Simulation summary

* Cl on O's site in a stack of amorphous HfO2 between Ru(0001) electrodes, in a-HfO2, 8.6 Å from the outermost atomic plane of the electrode at interface 1, coordinated by 3 Hf, 10.5×10¹³ cm⁻²: HSE06 hybrid DFT (remark: one site in one model; includes a wider rearrangement of the stack; run without spin; not checked against measurements) E^f at EF of the metal electrode, vs. Cl2 and O2 molecules 1.49 eV